Computed values

AuCs2Cl [R-3m, rhombohedral] | HSE06 | calculated energy gap: 3.4 eV
Hf2ZrSSe5 [P3m1, trigonal], -0.5% uniaxial strain along [11-20] | HSE06 | calculated energy gap: 1.0 eV